Calculated properties

clean m-HfO₂(001), surface Hf atom (bonded to 6 O, and to Cl of the adsorbate; 1.0 Å below the adsorbate-free surface's top heavy atom) beside reacted Si2Cl6 (split into Cl4Si2 (on O) and 2 × Cl (on Hf)), surface coverage 0.95 nm⁻² by HSE06 ΔSCF on r2SCAN+rVV10 geometries (remark: its lab check passed, but had no case like this; the surface is metastable, as it has a lower form; its calibration, in a metal, may not carry over; other products may be lower; less sure for a transition metal in a compound) -> E_B(Hf 4f7/2) (adsorbate-free surface E_vac = 0, calibrated to one experimental line) 22.24 eV